PBE+D3(BJ) run on monoclinic Bi2Sb4Se6Te3 (space group C2/m) (remark: doubtful: the gap is so narrow that the bands may be inverted) finished: effective mass of electrons = 0.12 m_e